First-principles data

Compound	Space group	Case	Functional	Result
c-In2O3	-	defect pair of silicon at the indium position and interstitial hydrogen (Si(In)–H(i))	HSE06	pairing energy (isolated defects minus complex) for Fermi level at the host's own trapped hole's level 0.30 eV; pairing energy (isolated defects minus complex) for Fermi level in the middle of the gap 0.30 eV; pairing energy (isolated defects minus complex) for Fermi level at the conduction band minimum 0.30 eV; pairing energy (isolated defects minus complex) for neutral pair from neutral constituents 0.30 eV
BaMg2Ge2	I4/mmm	(103) surface, ending in Mg over Ge	r²SCAN	surface energy σ 0.60 J m⁻²